Computed values

formula, symmetry, case, functional, result
tetragonal Zr3Te, I-4, "Te 3d, reference: NiTe2, in space group 164", DFT-r2SCAN, binding energy from the Fermi level 573.73 eV; binding energy shift 1.11 eV; initial state part of the shift 0.50 eV; screening part of the shift 0.61 eV
rutile MoO2, P42/mnm, O 1s core level, r2SCAN+U, binding energy from the Fermi level 529.24 eV
L12 Cu3Ag, -, "Ag 3d, reference: silver, in space group 225", DFT-r2SCAN, binding energy from the Fermi level 368.58 eV; binding energy shift 0.28 eV; initial state part of the shift 0.48 eV; screening part of the shift -0.20 eV
tetragonal Ti2Cu, I4/mmm, "Ti 2p, reference: titanium, in space group 194", DFT-r2SCAN, binding energy from the Fermi level 453.87 eV; binding energy shift 0.07 eV; initial state part of the shift -0.01 eV; screening part of the shift 0.08 eV